Q: What does ωB97M-V/C-PCM//B3LYP-D4 give for the aqueous cleavage of the Ge-Ge bond of GeF3-GeH3 (a cluster model of germanium) by F⁻ (3 further explicit waters, etchant at 1 mol/L, associative path) (remark: this method missed its lab check; no saddle was found, so a constrained structure stands in for it; in ωB97M-V/SMD it lies below a neighboring minimum, so is no barrier from that side)?
A: The Gibbs energy of the first transition state relative to the separated reactants (Ge-F forms, 25 °C) is 34.4 kJ/mol.

Q: What does ωB97M-V/SMD//B3LYP-D4 give for the aqueous oxidation of the Ge-Si bond of GeH3-SiH3 (a cluster model of SiGe) by H2O2 (3 further explicit waters, etchant at 1 mol/L, multistep oxidation) (remark: this method missed its lab check; in ωB97M-V/SMD it lies below a neighboring minimum, so is no barrier from that side)?
A: The Gibbs energy of the first transition state relative to the separated reactants (Si-O forms and 2 H transfers, 25 °C) is 101.6 kJ/mol.

Q: What does ωB97M-V/SMD//B3LYP-D4 give for the aqueous cleavage of the Si-O bond of Si(C3H7)(OH)2-OSiH3 (a cluster model of a low-k film or a silane's monolayer) by acid hydrolysis with H3O⁺ (3 additional explicit H₂O, etchant at 1 mol L⁻¹, associative reaction path) (remark: this method missed its lab check; in ωB97M-V/SMD it lies below a neighboring minimum, so is no barrier from that side; probably too high, as the hydronium must stay beside the bond)?
A: The Gibbs energy of the first transition state relative to the separated reactants (Si-O forms and 2 H transfers, 25 °C) is 88.4 kJ/mol.

Task: estimate the ωB97M-V/C-PCM//B3LYP-D4 result for the aqueous cleavage of the Si-O bond of Si(OPO(OH)2)(OSiH3)2-OSiH3 (a cluster model of SiO2) by H3PO4 (3 further explicit waters, etchant at 1 mol/L, associative path) (remark: this method missed its lab check; in ωB97M-V/SMD it lies below a neighboring minimum, so is no barrier from that side).
Answer: Gibbs energy of the first transition state relative to the separated reactants (Si-O forms and H transfer, 25 °C) 12.2 kJ/mol and Gibbs energy of the second transition state relative to the separated reactants (H transfer, 25 °C) 32.1 kJ/mol

Q: What does ωB97M-V/SMD//B3LYP-D4 give for the wet-etch step in which aqueous F⁻ breaks the Ge-H bond of the germanium model cluster Ge(GeH3)2(OH)-H (direct reaction in 1 M etchant without forming an adduct, 3 extra explicit solvent waters) (remark: this method missed its lab check; no saddle was found, so a constrained structure stands in for it)?
A: The Gibbs energy of the first transition state relative to the separated reactants (Ge-F forms and Ge-H breaks, 25 °C) is 145.5 kJ/mol.

Task: estimate the PBE0-D3(BJ)/SMD//B3LYP-D4 result for Ge-Ge bond cleavage by HF in the germanium cluster model GeH(GeH3)F-GeH3 in water (3 additional explicit H₂O, etchant at 1 mol L⁻¹, associative reaction path) (remark: this method missed its lab check; in ωB97M-V/SMD it lies below a neighboring minimum, so is no barrier from that side).
Answer: Gibbs energy of the first transition state relative to the separated reactants (Ge-F forms and 2 H transfers, 25 °C) 42.0 kJ/mol, Gibbs energy of the second transition state relative to the separated reactants (Ge-Ge breaks, 25 °C) 145.8 kJ/mol and Gibbs energy of the third transition state relative to the separated reactants (2 H transfers, 25 °C) 141.2 kJ/mol

Task: estimate the r2SCAN-D4/SMD//B3LYP-D4 result for the aqueous Si(GeH3)F2-GeH3 + HF2⁻ reaction (Si–Ge cleavage, SiGe cluster model) (3 additional explicit H₂O, etchant at 1 mol L⁻¹, associative reaction path) (remark: this method missed its lab check; in ωB97M-V/SMD it lies below a neighboring minimum, so is no barrier from that side).
Answer: Gibbs energy of the first transition state relative to the separated reactants (Si-F forms, 25 °C) 19.8 kJ/mol

Task: estimate the r2SCAN-D4/SMD//B3LYP-D4 result for the aqueous cleavage of the Si-Cl bond of Si(SiH3)3-Cl (a cluster model of silicon after a halogen's etch) by F⁻ (1 further explicit water, etchant at 1 mol/L, associative path) (remark: this method missed its lab check; no saddle was found, so a constrained structure stands in for it; with so few waters the separated reactants lie too high, so the etchant seems too reactive).
Answer: Gibbs energy of the first transition state relative to the separated reactants (Si-F forms, 25 °C) 25.1 kJ/mol and Gibbs energy of the second transition state relative to the separated reactants (Si-Cl breaks, 25 °C) -21.7 kJ/mol

Q: What does PBE0-D3(BJ)/SMD//B3LYP-D4 give for aqueous Si-O scission with H3PO4 as the etching species (Si(OSiH3)3-OSiH3 cluster for SiO2) (3 additional explicit H₂O, etchant at 1 mol L⁻¹, associative reaction path) (remark: this method missed its lab check; in ωB97M-V/SMD it lies below a neighboring minimum, so is no barrier from that side)?
A: The Gibbs energy of the first transition state relative to the separated reactants (Si-O forms, 25 °C) is 64.8 kJ/mol and the Gibbs energy of the third transition state relative to the separated reactants (Si-O breaks, 25 °C) is 77.6 kJ/mol.

Task: estimate the LC-ωPBE-D3(BJ)/SMD//B3LYP-D4 result for the oxidative attack of aqueous H2O2 on the Ge–Si bond of the Ge(OSiH3)3-SiH3 cluster used to model SiGe below its native oxide (3 additional explicit water molecules, 1 M etchant, stepwise oxidation) (remark: this method missed its lab check; in ωB97M-V/SMD it lies below a neighboring minimum, so is no barrier from that side).
Answer: Gibbs energy of the first transition state relative to the separated reactants (Si-O forms and H transfer, 25 °C) 67.2 kJ/mol

Task: estimate the r2SCAN-D4/SMD//B3LYP-D4 result for the aqueous cleavage of the Si-Si bond of SiH3-SiH3 (a cluster model of silicon) by water (helped by F⁻) (3 further explicit waters, etchant at 1 mol/L, direct path with no adduct) (remark: this method missed its lab check; no saddle was found, so a constrained structure stands in for it).
Answer: Gibbs energy of the first transition state relative to the separated reactants (Si-O forms, Si-Si breaks and H transfer, 25 °C) 109.9 kJ/mol

Q: What does ωB97M-V/SMD//B3LYP-D4 give for the aqueous cleavage of the Si-H bond of Si(OH)-H on an edge of a ten-atom cage cut from silicon and capped with H, as on a (100) face (a cluster model of silicon) by water (model with 3 extra explicit waters, reacting associatively in pure water) (remark: this method missed its lab check; in ωB97M-V/SMD it lies below a neighboring minimum, so is no barrier from that side)?
A: The Gibbs energy of the first transition state relative to the separated reactants (Si-O forms and 2 H transfers, 25 °C) is 85.2 kJ/mol.

Task: estimate the PBE0-D3(BJ)/SMD//B3LYP-D4 result for aqueous Si-Ge scission with HF as the etching species (SiH(GeH3)2-GeH3 cluster for SiGe) (3 additional explicit H₂O, etchant at 1 mol L⁻¹, associative reaction path) (remark: this method missed its lab check; in ωB97M-V/SMD it lies below a neighboring minimum, so is no barrier from that side).
Answer: Gibbs energy of the first transition state relative to the separated reactants (Si-F forms and 2 H transfers, 25 °C) 80.2 kJ/mol and Gibbs energy of the third transition state relative to the separated reactants (H transfer, 25 °C) 96.2 kJ/mol

Q: What does PBE0-D3(BJ)/SMD//B3LYP-D4 give for Ge-Si scission by HO2⁻(aq) (no O-O scission in the anion, SiGe modeled as the cluster GeH2(SiH3)-SiH3) (direct reaction in 1 M etchant without forming an adduct, 3 extra explicit solvent waters) (remark: this method missed its lab check; no saddle was found, so a constrained structure stands in for it)?
A: The Gibbs energy of the first transition state relative to the separated reactants (Ge-O forms and Ge-Si breaks, 25 °C) is 125.4 kJ/mol.

Q: What does LC-ωPBE-D3(BJ)/SMD//B3LYP-D4 give for the aqueous cleavage of the Si-O bond of Si(OSi(OH)3)2(OH)-OSi(OH)3 (a cluster model of SiO2) by water (3 further explicit waters, in pure water, associative path) (remark: this method missed its lab check; in ωB97M-V/SMD it lies below a neighboring minimum, so is no barrier from that side)?
A: The Gibbs energy of the first transition state relative to the separated reactants (Si-O forms and H transfer, 25 °C) is 66.4 kJ/mol.

Task: estimate the r2SCAN-D4/SMD//B3LYP-D4 result for the aqueous oxidation of the Si-Si bond of SiH2(OH)-Si(SiH3)(GeH3)2 (a cluster model of SiGe) by H2O2 (3 further explicit waters, etchant at 1 mol/L, multistep oxidation) (remark: this method missed its lab check; in ωB97M-V/SMD it lies below a neighboring minimum, so is no barrier from that side).
Answer: Gibbs energy of the first transition state relative to the separated reactants (Si-O forms and 2 H transfers, 25 °C) 62.1 kJ/mol and Gibbs energy of the second transition state relative to the separated reactants (2 H transfers, 25 °C) 57.8 kJ/mol

Task: estimate the ωB97M-V/SMD//B3LYP-D4 result for the oxidation of the Ge–Si linkage in the SiGe model compound Ge(OH)2F–SiH3 with AcOOH in H2O (3 additional explicit water molecules, 1 M etchant, stepwise oxidation) (remark: this method missed its lab check; in ωB97M-V/SMD it lies below a neighboring minimum, so is no barrier from that side).
Answer: Gibbs energy of the first transition state relative to the separated reactants (Ge-O forms and H transfer, 25 °C) 36.4 kJ/mol

Q: What does ωB97M-V/C-PCM//B3LYP-D4 give for the aqueous cleavage of the Si-O bond of SiF3-OSi(OSiH3)3 (a cluster model of SiO2) by F⁻ (3 further explicit waters, etchant at 1 mol/L, associative path) (remark: this method missed its lab check; no saddle was found, so a constrained structure stands in for it)?
A: The Gibbs energy of the first transition state relative to the separated reactants (Si-F forms, 25 °C) is 33.6 kJ/mol.

Task: estimate the ωB97M-V/C-PCM//B3LYP-D4 result for the aqueous cleavage of the Si-O bond of Si(OH)2-O in the ring Si(OH)2O(Si(OH)2O)3 (a cluster model of SiO2) by acid hydrolysis with H3O⁺ (3 further explicit waters, etchant at 1 mol/L, associative path) (remark: this method missed its lab check; in ωB97M-V/SMD it lies below a neighboring minimum, so is no barrier from that side; probably too high, as the hydronium must stay beside the bond).
Answer: Gibbs energy of the first transition state relative to the separated reactants (Si-O forms, 25 °C) 66.3 kJ/mol and Gibbs energy of the second transition state relative to the separated reactants (H transfer, 25 °C) 76.9 kJ/mol

Task: estimate the r2SCAN-D4/SMD//B3LYP-D4 result for aqueous-phase hydrolytic Si–Cl bond scission facilitated by HF in the Si(SiH3)3–Cl cluster representing a halogen-etched Si surface (3 additional explicit H₂O, etchant at 1 mol L⁻¹, associative reaction path) (remark: this method missed its lab check; the vibrations don't confirm a saddle).
Answer: Gibbs energy of the first transition state relative to the separated reactants (Si-O forms, 25 °C) 39.5 kJ/mol

Q: What does ωB97M-V/C-PCM//B3LYP-D4 give for the aqueous-phase peroxyacetic acid oxidation of the Ge-H bond in a GeH(SiH3)F-H cluster representing SiGe (3 additional explicit water molecules, 1 M etchant, stepwise oxidation) (remark: this method missed its lab check; no saddle was found, so a constrained structure stands in for it)?
A: The Gibbs energy of the first transition state relative to the separated reactants (Ge-O forms, 25 °C) is 33.8 kJ/mol.

Task: estimate the LC-ωPBE-D3(BJ)/SMD//B3LYP-D4 result for the aqueous cleavage of the Si-O bond of Si(CH3)(OH)2-OSiH3 (a cluster model of a low-k organosilicate) by water (helped by H2PO4⁻) (3 additional explicit H₂O, etchant at 1 mol L⁻¹, associative reaction path) (remark: this method missed its lab check; in ωB97M-V/SMD it lies below a neighboring minimum, so is no barrier from that side).
Answer: Gibbs energy of the first transition state relative to the separated reactants (Si-O forms and H transfer, 25 °C) 67.8 kJ/mol and Gibbs energy of the second transition state relative to the separated reactants (Si-O breaks and H transfer, 25 °C) 77.3 kJ/mol

Task: estimate the LC-ωPBE-D3(BJ)/SMD//B3LYP-D4 result for aqueous-phase Si–F hydrolysis of SiH3-F by H2O (model with 3 extra explicit waters, reacting associatively in pure water) (remark: this method missed its lab check; no saddle was found, so a constrained structure stands in for it; in ωB97M-V/SMD it lies below a neighboring minimum, so is no barrier from that side).
Answer: Gibbs energy of the first transition state relative to the separated reactants (Si-O forms, 25 °C) 19.4 kJ/mol

Q: What does LC-ωPBE-D3(BJ)/SMD//B3LYP-D4 give for the aqueous cleavage of the Si-O bond of Si(OH)3-OH by H2O2 (keeping its O-O bond) (3 additional explicit H₂O, etchant at 1 mol L⁻¹, associative reaction path) (remark: this method missed its lab check; in ωB97M-V/SMD it lies below a neighboring minimum, so is no barrier from that side)?
A: The Gibbs energy of the first transition state relative to the separated reactants (Si-O forms and H transfer, 25 °C) is 73.9 kJ/mol and the Gibbs energy of the second transition state relative to the separated reactants (H transfer, 25 °C) is 73.0 kJ/mol.